Computed values

| formula | case | theory | remark | result |
|---|---|---|---|---|
| amorphous In-Zn mixed oxide with a molar In-to-Zn ratio of 2:1 | O atom (bonded to 3 In and 1 Zn at 2.10 to 2.27 Å), quenched sample no. 6, free of defects | HSE06 on r²SCAN geometries | such values missed their lab check; a learned potential made the glass | ¹⁷O quadrupole coupling constant (C_Q) 2.09 MHz |
| HF/Si(100) at a coverage of 6.8 HF per nm² (starting from the clean p(2×2) buckled-dimer surface) | recoil ejection of F from the surface, kick along the outward normal to the F atom, which has 1 F-Si bond to the surface and is outermost, 1.18 nm² cell at 0 K, one trajectory after a recoil of 7.334 eV, the departing fragment being the kicked atoms with any ligands that hung on them, less any that have broken away | r²SCAN molecular dynamics | - | force pulling the departing fragment back at t = 6.5 fs 4.47 eV/Å; force pulling the departing fragment back at t = 14.32 fs 3.84 eV/Å; force pulling the departing fragment back at t = 23.31 fs 3.20 eV/Å; force pulling the departing fragment back at t = 39.81 fs 2.70 eV/Å |
| rutile SnO2, clean (110) surface | ordered monolayer of the alcohol C12H26O (R-OH → RO* + H*, R = dodecyl, H* on a surface anion) | BEEF-vdW on rev-vdW-DF2 geometries | this kind of calculation missed its lab check; sensitive to the slab's thickness; at one density or more, protons moved, so the layer isn't quite the equation's product | surface coverage that minimizes the energy per molecule (out of 2.33, 3.11 and 4.66) 2.33 molecules/nm² |
| lone Au adatom on 1.5% biaxially compressed Ta(110) | - | PBEsol | not checked against measurements | adatom migration barrier for hopping in the most favorable direction 0.411 eV |